Computed values

PBEsol predicts that tetragonal NbInAl2(001) [I4/mmm, #139] has a surface energy per unit area of 1.7 J/m².

r2SCAN+rVV10 predicts that tetragonal CsAuIn4 [P4/nmm, #129] has a net magnetization of 0.0 μB/atom.

r2SCAN gives monoclinic BeAl2Si34C36 [Cm, #8] a high-frequency dielectric constant ε∞ (r2SCAN) of 6.67.

PBEsol predicts that tetragonal RbIn31 [I4/mmm, #139] has a crystal density of 7.21 g/cm3, an E_compound − E_competing phases of 31 meV atom⁻¹ and an electronic density of states at the Fermi level N(EF) of 0.43 per eV per atom.

r2SCAN predicts that triclinic GdAg8Ga7O8S8 [P1, #1] has a ΔEf of -1.2 eV per atom.

a fit to the RPA's screening (on r2SCAN's bands) gives monoclinic CaSbBO5 [C2/c, #15] a screening parameter of 1.46 Å⁻¹.

r2SCAN+U predicts that orthorhombic Mg8Ni15RhO24 [Cmm2, #35] has a crystal density of 5.83 g/cm3 and an E_compound − E_competing phases of 37 meV atom⁻¹.

r2SCAN gives ScRhO3 [Pnma] a net magnetization of 0.0 μB/atom.

r2SCAN predicts that tetragonal Y2BeB2O7 [P-42_1m, #113] has a ΔEf of -3.3 eV per atom.

r2SCAN predicts that rhombohedral Ni3GeTe2 [R3m, #160] (spin polarization neglected) has a ΔEf of -0.2 eV per atom.

PBEsol against the same structure relaxed again predicts that pyrochlore-type Sc2Si2O7 (compare: structure) has a PBEsol energy relative to the lower-energy structure in its trial report of 19 meV atom⁻¹.

r2SCAN+rVV10 gives monoclinic Ba4InN2 [C2/m, #12] a G-modulus of 6 GPa and a Young's modulus of 16 GPa.

r2SCAN gives Ca2TaSbO7 [P-4m2] an average volume per atom of 13 A^3/atom.

r2SCAN predicts that the (10-10) surface of BaPd [P63/mmc] has a work function Φ of 1.9 eV.

r2SCAN predicts that triclinic Ag3Nb4O12 [P-1, #2] has a compression modulus of 96 GPa.

r2SCAN predicts that the (001) surface of Hf2GaAs3 [P-4m2] (remark: on (001), C next to Hf, H to As and Hf) has an activation barrier Ea for dissociative adsorption of CH4(g) calculated with the r2SCAN functional of 2.1 eV and a r2SCAN transition-state energy for CH4 dissociation of 2.10 eV.